DFT results

| crystal | symmetry | functional | result |
|---|---|---|---|
| BiGa$_3$ | Pm-3m, #221 | r²SCAN | states at Fermi level with spin-orbit coupling 0.46 per eV per atom |
| V$_{11}$W$_2$ | R-3m, #166 | r²SCAN | states at Fermi level with spin-orbit coupling 0.60 per eV per atom; cohesive energy with spin-orbit coupling 5.04 eV/atom |
| Al$_7$AuBa$_2$ | P-4m2, #115 | r²SCAN | states at Fermi level with spin-orbit coupling 0.35 per eV per atom |
| BaMg$_3$Pt$_2$ | C2/m, #12 | r²SCAN | states at Fermi level with spin-orbit coupling 0.34 per eV per atom |
| Ho$_5$Pt$_3$ | P6$_3$/mcm, #193 | r²SCAN | states at Fermi level with spin-orbit coupling 0.79 per eV per atom |
| La4RhTe3 | P2/c | r2SCAN+rVV10 | states at Fermi level with spin-orbit coupling 0.58 per eV per atom |
| InScSn$_2$ | P4/mmm, #123 | r²SCAN | states at Fermi level with spin-orbit coupling 0.53 per eV per atom |
| La4AuTe2Se | P2/m | r2SCAN+rVV10 | states at Fermi level with spin-orbit coupling 0.80 per eV per atom |
| IrNiRuTi | Pmmm, #47 | r²SCAN | states at Fermi level with spin-orbit coupling 0.79 per eV per atom; cohesive energy with spin-orbit coupling 5.94 eV/atom |
| CuPtZr$_2$ | P2$_1$/m, #11 | r²SCAN | states at Fermi level with spin-orbit coupling 0.68 per eV per atom; cohesive energy with spin-orbit coupling 5.74 eV/atom |
| Au$_4$BaMg$_4$ | P4$_2$/nmc, #137 | r²SCAN | states at Fermi level with spin-orbit coupling 0.35 per eV per atom |
| Ba$_4$I$_2$SSe | P2/m, #10 | r2SCAN+rVV10 | states at Fermi level with spin-orbit coupling 0.48 per eV per atom |
| Mn2Pd8Pt | C2/m | r²SCAN | states at Fermi level with spin-orbit coupling 0.90 per eV per atom |
| AuPbSm | P6$_3$/mmc, #194 | r²SCAN | states at Fermi level with spin-orbit coupling 0.43 per eV per atom |
| Ag$_3$Au$_4$Pd | I4/mmm, #139 | r²SCAN | states at Fermi level with spin-orbit coupling 0.28 per eV per atom |
| HfMnW | Imma, #74 | r²SCAN | states at Fermi level with spin-orbit coupling 0.49 per eV per atom; cohesive energy with spin-orbit coupling 5.73 eV/atom |
| La3SiSb | Cmmm | r2SCAN+rVV10 | states at Fermi level with spin-orbit coupling 0.45 per eV per atom |
| Ba$_2$Bi$_4$PdPt$_3$ | P-4m2, #115 | r2SCAN+rVV10 | states at Fermi level with spin-orbit coupling 0.54 per eV per atom |
| LaPdPtSb$_2$ | P4/nmm, #129 | r²SCAN | states at Fermi level with spin-orbit coupling 0.28 per eV per atom |
| AlGaPt$_2$Ti$_2$ | P-6m2, #187 | r²SCAN | states at Fermi level with spin-orbit coupling 0.42 per eV per atom |
| Ni$_4$Si$_4$Ta$_3$ | Immm, #71 | r²SCAN | states at Fermi level with spin-orbit coupling 0.74 per eV per atom; cohesive energy with spin-orbit coupling 6.00 eV/atom |
| AgIrPd$_2$Sc$_4$ | R-3m, #166 | r²SCAN | states at Fermi level with spin-orbit coupling 0.54 per eV per atom |
| Au$_4$BiSi | Cmcm, #63 | r²SCAN | states at Fermi level with spin-orbit coupling 0.36 per eV per atom |
| Ca2Pt4GaSi3 | P-4m2 | r²SCAN | states at Fermi level with spin-orbit coupling 0.49 per eV per atom |
| Ir$_6$Mn$_2$Ru | P-1, #2 | r²SCAN | states at Fermi level with spin-orbit coupling 0.95 per eV per atom; cohesive energy with spin-orbit coupling 5.81 eV/atom |
| Pd$_6$PtTa$_2$ | C2/m, #12 | r²SCAN | states at Fermi level with spin-orbit coupling 0.49 per eV per atom |
| Bi$_3$O$_{11}$Pt$_3$ | Pn-3, #201 | r²SCAN | states at Fermi level with spin-orbit coupling 0.32 per eV per atom |
| B$_2$GeIr$_5$Mn$_2$ | P4/mbm, #127 | r²SCAN | states at Fermi level with spin-orbit coupling 0.16 per eV per atom |
| Au$_2$InSc$_3$ | P-3m1, #164 | r²SCAN | states at Fermi level with spin-orbit coupling 0.55 per eV per atom |
| AuCeI$_6$ | P-1, #2 | r2SCAN+rVV10 | states at Fermi level with spin-orbit coupling 0.36 per eV per atom |
| NiO$_6$PtSb | P4$_2$nm, #102 | r2SCAN+U | states at Fermi level with spin-orbit coupling 0.22 per eV per atom |
| Al$_4$Au$_2$Zr$_3$ | C2/m, #12 | r²SCAN | states at Fermi level with spin-orbit coupling 0.46 per eV per atom |